With PW6B95-D3(BJ)//ωB97X-D3(BJ), we obtain for the gas-phase protonolysis Mo(N(CH<sub>3</sub>)<sub>2</sub>)4 + N<sub>2</sub>H<sub>4</sub> → Mo(N(CH<sub>3</sub>)<sub>2</sub>)3(NH<sub>2</sub>NH) + HN(CH<sub>3</sub>)<sub>2</sub> (remark: the same calculation in ωB97M-V missed its lab check on transition metals' reaction enthalpies) a H(products) − H(reactants) at 298 K of -2.3 kJ mol⁻¹.